Simulation summary

[DFT (PBE)] MgSnAs2 (magnesium tin arsenide) [#160], In(Mg) center, 1 of 7 replaced (remark: doubtful: it includes the strain energy of another functional's geometry): energy of substitution = 0.36 eV
[r2SCAN+rVV10] C15 HfW2 [#227], v(W)^× center, 24-atom supercell, W-rich conditions (remark: doubtful: it includes the strain energy of another functional's geometry): formation enthalpy = 4.43 eV
[r2SCAN meta-GGA] TiNbCN [#160], v(N)^× center, 28 atoms per supercell, pure elements as reference: formation enthalpy = 2.20 eV
[DFT (PBEsol)] AuReO4 (gold rhenium oxide) [#88] (remark: doubtful: the cell is unstable against strain in DFT): elastic constant C11 = 57.99 GPa, elastic constant C12 = 26.66 GPa, elastic constant C13 = 50.43 GPa, elastic constant C33 = 91.56 GPa, elastic constant C44 = -21.33 GPa